Simulation summary

Task: estimate the rev-vdW-DF2 result for In in place of one Al atom 5.7 Å below the Al-terminated NiAl(100) surface.
Answer: height h of In above the top atoms of the bare surface -5.68 angstrom, Δr(In) relative to the lattice site 0.05 angstrom, r(In–nearest Ni) 2.59 angstrom, r(In–nearest Al) 2.90 angstrom, partial charge on In from Bader analysis 0.17 e and max. host atom displacement 0.14 angstrom

Task: estimate the rev-vdW-DF2 result for In in place of one Sc atom 2.6 Å below the Sc-terminated ScSi(010) surface (axes c < a < b) (remark: run without spin, though it may be magnetic).
Answer: height h of In above the top atoms of the bare surface -2.86 angstrom, Δr(In) relative to the lattice site 0.24 angstrom, r(In–nearest Si) 2.70 angstrom, partial charge on In from Bader analysis 0.17 e and max. host atom displacement 0.17 angstrom